Pt2ZrIn (P6_3/mmc, #194), temperature: 1600 by PET-MAD -> maximum minus minimum axial CTE (300–1600 K, uMLIP MD) 1.1 ppm/K
Fe5Ga2Sb2 (P42/m) by r2SCAN, with faces that a learned potential relaxed and DFT didn't -> nanoparticle formation energy ΔE_f at a size of 5 nm, using slab models relaxed only with a machine-learned interatomic potential 0.276 eV atom⁻¹
NiTe2O5 (C2/c, #15) by r2SCAN+U -> max. atomic moment 1.70 μB, μ_0M_s 0.00 T, ferromagnetic stabilization energy relative to the lowest competing magnetic order -3 meV per magnetic atom
MgRuS2 (P-3m1, #164) by r²SCAN -> r2SCAN electronic dielectric constant 12.06